Formula & System & Theory & Remark & Shortest bond length Ni-Al [Å] & Longest bond length Ni-Al [Å] & Shortest bond length Ni-Ni [Å] & Longest bond length Ni-Ni [Å] & Bond length Ni-Si (to the adsorbate) [Å] \\
\hline
pristine NiAl (110) facet & surface Ni atom (bonded to 6 Al and 4 Ni, and to Si of the adsorbate; 0.1 Å below the adsorbate-free surface's top heavy atom) beside reacted SiH(NMe2)3 (split into C6H18N3Si (on Al and Ni) and H (on Ni)), surface coverage 1.08 nm⁻² & r2SCAN+rVV10 & other products may be lower & 2.43 & 2.53 & 2.79 & 3.03 & 2.19 \\